Simulation summary

InAl$_{2}$Sb$_{3}$(010) surface (Cc), film thickness 13.3 Å by HISS+SOC → computed band gap 1.33 eV
FeCo$_{2}$Ge$_{2}$ (Pmma) by LDA → density of states within about 0.4 eV of the Fermi level 0.949 states/eV per atom, spin polarisation near the Fermi level -33.48 %, largest spin moment on one atom 2.083 μB
Pd$_{2}$Ag$_{2}$Al (I4/mmm), neutral missing Ag atom, 25 atoms/cell by r²SCAN → mean outward shift of the defect site's first shell of neighbours -0.027 Å, largest shift of a host atom 0.041 Å
Mn2ZnC (R3m) by GGA-PBEsol → density of states within about 0.2 eV of the Fermi level 0.636 states/eV per atom, mean Fermi velocity 2.392 10⁵ m/s, spin polarisation near the Fermi level 8.32 %, shear modulus (Hill average) 87.79 GPa, Young's modulus (Hill average) 223.0 GPa, elastic constant C11 271.3 GPa
Sr$_{2}$Pd$_{4}$P$_{3}$ (I$\bar{4}$m2), Cl atom occupying a P lattice site (4-fold site), 1 out of 15 by WC → density of states within about 0.4 eV of the Fermi level 0.401 states/eV per atom
NbSi$_{4}$C$_{5}$ (I$\bar{4}$m2), neutral missing C atom (site 2 of 3), 50-atom supercell, referenced to the pure elements by GGA-PBEsol (remark: doubtful: the cell isn't fully relaxed) → defect formation energy 3.87 eV
Y$_{8}$CuAu$_{5}$Zn$_{2}$ (I4/mmm) by BEEF-vdW (remark: doubtful: it includes the strain energy of another functional's geometry) → energy of formation -0.65 eV/atom
ZrAuIn, (10$\bar{1}$0)-oriented film, ~12 Å thick, indexed on the ordered crystal's axes, outermost Au replaced by Cu by HSE06 → net moment 0.12 μB/atom
Sr$_{2}$Cu$_{4}$SnGe$_{3}$ (P$\bar{4}$m2) by r²SCAN → density of states within about 0.4 eV of the Fermi level 0.399 states/eV per atom
YPd9In2 (P4/mmm), Ag substituting for Pd (site 4 of 4), 1 in 18 by r²SCAN → lattice constant a 4.037 Å, lattice constant c 12.15 Å, mean distance from the doped site to its 12 nearest neighbours 2.885 Å, change in volume per atom 0.632 %
Ta$_{2}$Mo (I4/mmm), neutral Ta-on-Mo antisite, 27 atoms/cell by rev-vdW-DF2 → density of states within about 0.4 eV of the Fermi level 0.967 states/eV per atom
Nb$_{2}$CN (Imm2) by SOGGA → energy of formation -0.83 eV/atom